Computed values

A free-standing 2D crystal of Bi2Sb2Se3Te3 (space group Cm) (2-layer-thick film) was studied in DFT (PBEsol) (remark: doubtful), where its electron affinity equals 5.02 eV.